Zr6C3ON2 in C2/m was studied in r²SCAN, where its nitrogen 2p occupation number per atom equals 4.2 and its N 2p-band center vs. E_F (occupied states) equals -4.85 eV.